Calculated properties

When the β-PtO<sub>2</sub>(100) surface (thickness t = 13.4 Å) is calculated with PBEsol, the work function is 6.7 eV.

When the (010) surface of Zr2Mo3Ge4 [P21/c] (10.2 Å film) is calculated with r²SCAN, the work function is 3.7 eV.

When Co (P63/mmc) is measured, the work function is 5.2 eV (single crystal, (0001) face, angle-resolved photoemission). We ran LDA on the hexagonal Co(0001) surface [P6/mmm] (thickness t = 8.8 Å) and found that its work function is 5.3 eV.

When the tetragonal BiSm<sub>2</sub>O<sub>2</sub>(101) surface [I4/mmm] (thickness t = 11.3 Å) is calculated with PBEsol, the work function is 2.9 eV.